DFT results

Q: What does PBEsol ΔSCF on r2SCAN+rVV10 geometries give for a surface Hf atom (bonded to 6 O, and to O of the adsorbate; 1.8 Å below the adsorbate-free surface's top heavy atom) beside the adsorbed product of the step O-Ta(NtBu)(NEt2)2* + H2O → O-Ta(NtBu)(NEt2)(OH)* + HNEt2 (earlier: Ta(NtBu)(NEt2)3 binds at O-H and loses NEt2 as HNEt2) on hydroxyl-covered monoclinic HfO<sub>2</sub>(-111) with OH densities of 2.3 nm⁻² (terminal) and 2.3 nm⁻² (bridging) (surface concentration Γ = 0.76 nm⁻²) (remark: its lab check passed, but had no case like this; its calibration, in a metal, may not carry over; the product may have lower forms; less sure for a transition metal in a compound)?
A: The Hf 4f7/2 core ionization energy (relative to the vacuum level of the surface with no adsorbate, calibrated using one experimental peak) is 21.04 eV.